Simulation summary

a free-standing (101) film of 8 cation layers cut from polar orthorhombic (Pca21) Hf0.5Zr0.5O2, polar axis c, Hf and Zr in alternate planes, with 1 × (O replaced by NH) on each face per 37 Å² cell by LDA on r2SCAN+rVV10 geometries (remark: not checked against measurements; sensitive to the arrangement of H) → vacuum level difference between the polar faces (positive minus negative) -1.52 eV
isolated slab with 8 metal-atom layers built from bulk ferroelectric Pca21 ZrO$_{2}$ in the (011) orientation, polar axis c, in-plane lattice relaxed, with areas as cut, with 1 × (OH⁻ added on the positive face and H⁺ added on the negative face) per 38 Å² cell by LDA on r2SCAN+rVV10 geometries (remark: not checked against measurements; sensitive to the arrangement of H) → vacuum level difference between the polar faces (positive minus negative) 0.69 eV